reaction NH* → H* + N* on Si/Ti-terminated C54-TiSi2(131) (axes a < b < c)
functional: rev-vdW-DF2
remark: this method missed its lab check
activation barrier from the adsorbed reactant: 1.63 eV